[HSE06 with spin-orbit coupling] Ga1 In1 Mg1 Te4 [I-4, tetragonal]: HSE06 band gap including spin-orbit coupling = 2.04 eV, split-off energy Δ0 at the valence-band maximum in HSE06 = 0.923 eV, VB-edge spin splitting Δv from HSE06 = 1 meV, αR (VBM, HSE06) = 0.11 eV Å, HSE06 spin-splitting energy ΔE at the CBM = 0.000 meV, CBM Rashba splitting coefficient calculated with HSE06 = 0.08 eV Å
[r2SCAN+U] Cl3 Mn1 [C2/c, monoclinic]: net magnetization = 1.00 Bohr magnetons per atom
[r2SCAN meta-GGA] Li1 Sc1 Tl1 [P63/mmc, hexagonal]: ΔEf = -0.31 eV atom⁻¹
[r2SCAN+U] Fe1 Mn2 O4 Zn1 [Cmmm, orthorhombic]: net magnetization = 0.00 Bohr magnetons per atom